At the PBEsol level, the (010) facet of orthorhombic Hg2 S1 Te2 Zn1 [Imm2, no. 44] (4.4 Å thick) shows an electron affinity of 3.75 eV.
According to r2SCAN, rhombohedral C3 Ta3 Ti1 [R3m, no. 160] has a density of states within about 0.4 eV of the Fermi level of 0.381 states/eV per atom.
According to r2SCAN, the (110) facet of cubic Al2 Li1 Rh1 [Fm-3m, no. 225] (8.5 Å thick) has a density of states within about 0.2 eV of the Fermi level of 0.412 states/eV per atom.
According to MACE-MPA-0+D3(BJ) (machine-learned potential), trigonal Cd1 S3 Se3 Zn5 [P3m1, no. 156] has a formation energy of -0.72 eV per atom.
According to BLYP+D3, Si replacing Sb (SiSb) in a sheet of Bi1 Sb1 Se1 Te2 (1-in-4 replacement) (remark: doubtful: it includes the strain energy of another functional's geometry) has a substitution energy of 1.25 eV.
According to PW91, a slab cut parallel to the (001) plane of copper (with a thickness of about 11 Å) has a density of states within about 0.2 eV of the Fermi level of 0.336 states/eV per atom.
According to PBEsol, rhombohedral Al1 Ga1 N1 P1 [R3m, no. 160] has a density of states within about 0.2 eV of the Fermi level of 0.155 states/eV per atom and a mean Fermi velocity of 5.417 10⁵ m/s.
At the MACE-MPA-0 (machine-learned potential) level, monoclinic Al1 Be2 Ga3 O8 [Pm, no. 6] shows a formation energy of -2.44 eV per atom.
At the PBE+D3(BJ) level, the (101) facet of tetragonal cupric oxide [P4_2/mmc, no. 131] (10.1 Å thick) shows a density of states within about 0.2 eV of the Fermi level of 0.582 states/eV per atom.
At the PBE level, Zn replacing Al (ZnAl) in cubic cesium aluminate [Fd-3m, no. 227] (1-in-8 replacement) shows a net spin moment of the cell of 1 μB and a largest spin moment on one atom of 0.132 μB.
At the r2SCAN+D3(BJ) level, a 2D sheet of delta-gallium selenide [P6_3mc, no. 186] (2 ML) shows an electron affinity of 3.80 eV. In the lab, GaSe (phase not stated) shows an electron affinity of 3.35 eV.
According to r2SCAN, a neutral Si vacancy (site 5 of 5) in Pb2Ge5Si5 [P3m1] (36-atom cell) has a density of states within about 0.4 eV of the Fermi level of 0.187 states/eV per atom.